Calculated properties

According to DFT-r2SCAN, Si3GeC4 [P-43m] has a density of 3.973 g/cm³, a mean distance to the nearest neighbour of 1.900 Å, a lattice constant a of 4.408 Å, a mean distance from Si to its 4 nearest neighbours of 1.892 Å and a mean distance from Ge to its 4 nearest neighbours of 1.962 Å.
According to DFT-r2SCAN, Cd1 Hg3 S3 Te1 [Pmn2$_{1}$] has a density of 6.946 g/cm³, a mean distance to the nearest neighbour of 2.593 Å, a lattice constant a of 8.575 Å, a lattice constant b of 7.444 Å, a lattice constant c of 7.027 Å and a mean distance from Hg to its 4 nearest neighbours of 2.639 Å.
According to DFT-r2SCAN, Cu1 Rh2 Ta1 [Fm$\bar{3}$m] has a density of 13.21 g/cm³, a mean distance to the nearest neighbour of 2.639 Å, a lattice constant a of 6.095 Å and a mean distance from the Ta site to its 8 nearest neighbours of 2.639 Å.
According to DFT-r2SCAN, Li2InGaS3Se [P1] has a density of 3.493 g/cm³, a mean distance to the nearest neighbour of 2.363 Å, a lattice constant a of 5.681 Å, a lattice constant b of 5.744 Å, a lattice constant c of 6.752 Å and a mean distance from In to its 4 nearest neighbours of 2.504 Å.
According to DFT-r2SCAN, Pb3SnSe4 [C2/m] has a density of 7.578 g/cm³, a mean distance to the nearest neighbour of 3.046 Å, a lattice constant a of 14.40 Å, a lattice constant b of 4.341 Å, a lattice constant c of 7.519 Å and a β of the conventional cell of 100.0 °.
At the DFT-PBEsol level, Cl6 Ir1 K2 Li1 [I4/m] shows a density of 3.577 g/cm³, a mean distance to the nearest neighbour of 2.519 Å, a lattice constant a of 6.658 Å, a lattice constant c of 10.27 Å and a mean distance from the K site to its 12 nearest neighbours of 3.448 Å.
At the DFT-r2SCAN level, As5 Ga6 P1 [P$\bar{4}$m2] shows a density of 5.111 g/cm³, a mean distance to the nearest neighbour of 2.433 Å, a lattice constant a of 3.982 Å, a lattice constant c of 16.88 Å and a mean distance from the Ga site to its 4 nearest neighbours of 2.438 Å.
At the DFT-HSE06 level, Cu4TaNb3O12 [C2] shows a density of 5.350 g/cm³, a mean distance to the nearest neighbour of 1.841 Å, a lattice constant a of 9.560 Å, a lattice constant b of 8.554 Å, a lattice constant c of 6.880 Å and a β of the conventional cell of 88.05 °.